{"compound": "Zr3VSe8", "space_group": "R-3m", "method": "rVV10", "volume [Å³ per atom]": 25.5}
{"compound": "monoclinic Hf3S4SeTe", "space_group": "Cm, No. 8", "system": "ultrathin sheet, 2L", "method": "HSE12s", "ionization potential [eV]": 5.56}
{"compound": "(001)-oriented orthorhombic BaMgS2 surface", "space_group": "Pnma, No. 62", "system": "film thickness 6.9 Å", "method": "GGA-PBEsol", "ionization potential [eV]": 5.82}
{"compound": "Sr3GeO", "space_group": "Pnma", "system": "(100) surface, 10.6 Å film", "method": "r²SCAN+D3(BJ)-ATM", "electron affinity [eV]": 1.71}
{"compound": "(010)-oriented monoclinic Ga2NP surface", "space_group": "Cm, No. 8", "system": "film thickness 8.8 Å", "method": "HSE06", "calculated band gap [eV]": 1.37}
{"compound": "orthorhombic ordered InSe0.75S0.25", "space_group": "Imm2, No. 44", "system": "neutral native indium interstitial, simulation box of 32 atoms", "method": "r²SCAN+D3(BJ)", "remark": "doubtful: the cells may differ in a second way, such as a distortion that only some of them made, so their differences needn't come from the stated change", "largest shift of a host atom [Å]": 1.229}
{"compound": "KNa2VSe4", "space_group": "I-42m", "system": "(100) surface, 7.5 Å film", "method": "PET-OMAD-S (machine-learned potential)", "surface energy [J/m²]": 0.17}
{"compound": "Mn2CoAl", "space_group": "P4mm", "method": "HSE06", "density of states within about 0.2 eV of the Fermi level [states/eV per atom]": 0.436, "spin polarisation near the Fermi level [%]": -39.07, "largest spin moment on one atom [μB]": 3.872}
{"compound": "Bi2SSe2", "space_group": "Pnma", "system": "(001) surface, 17.3 Å film", "method": "HSE06", "surface energy [J/m²]": 0.24}
{"compound": "monoclinic S2Se2SnZr", "space_group": "Cm, No. 8", "system": "neutral sulfur on the tin site, simulation box of 24 atoms", "method": "r²SCAN", "calculated widest gap near the Fermi level [eV]": 0.227, "calculated gap between filled and empty levels [eV]": 0.227}
{"compound": "ilmenite-type GeO3Zn", "system": "silicon on the zinc site, 1-in-8 replacement", "method": "LDA", "remark": "doubtful: it includes the strain energy of another functional's geometry", "substitution energy [eV]": 2.16}
{"compound": "(001)-oriented orthorhombic GeTi surface", "space_group": "Cmcm, No. 63", "system": "film thickness 16.5 Å", "method": "r²SCAN", "work function [eV]": 3.96}